First-principles data

formula, symmetry, case, functional, remark, mean phonon-defect scattering rate (2 THz) [ns⁻¹], mean phonon-defect scattering rate (3 THz) [ns⁻¹], mean phonon-defect scattering rate (4 THz) [ns⁻¹], mean phonon-defect scattering rate (6 THz) [ns⁻¹], mean phonon-defect scattering rate (8 THz) [ns⁻¹], mean phonon-defect scattering rate (12 THz) [ns⁻¹]
3C-SiC, F-43m, "Ti on C's site, charge +2, Ti relaxed off the site, like an interstitial beside a vacancy, no free-carrier scattering, 1e20 defects/cm³", HSE06 (partly with r²SCAN force constants) + T-matrix and Boltzmann transport, "the same calculation in r2SCAN missed its lab check on dopants that give free carriers; the defect's scattering is probably a little low; from a small supercell, whose images affect the defect strongly", 0.55, 3.6, 19, 240, 260, 210